DFT results

| formula | system | method | remark | result |
|---|---|---|---|---|
| monoclinic gallium oxide | Se at the O position, O site in a shell of 3 Ga, mean radius 1.91 Å, charge states +2 and +1 with net moments of 0 μB and 1 μB respectively | HSE06 | a lower electronic state was found; one charge is never the lowest (negative U); one vibration describes it poorly; from an extrapolated curve; such barriers missed their lab check, and real ones can be far lower | classical activation energy for electron capture at charge +2, from the CC diagram 0.00 eV; Marcus barrier for electron capture in charge state +2 0.00 eV |
| m-hafnium oxide | defect pair of H in an interstitial position and W at the Hf position, spin state with total moment 1 μB for defect charge 0 and 2 μB for defect charge -1 | r2SCAN | from an extrapolated curve; such barriers missed their lab check, and real ones can be far lower | classical activation energy for electron capture at charge 0, from the CC diagram 0.06 eV; Marcus barrier for electron capture in charge state 0 0.06 eV |